| Crystal | System | Method | Remark | d_Sn-O (new bond, final state) [angstrom] |
|---|---|---|---|---|
| rutile SnO2(110), hydroxylated with 4.7 terminal OH/nm² and 4.7 bridging OH/nm² | reaction O-H* + Sn(tBu)(NMe2)3 → O-Sn(tBu)(NMe2)2* + HNMe2 (first ligand exchange), surface cell area 1.29 nm² | r²SCAN+rVV10 | sensitive to the slab's thickness | 2.05 |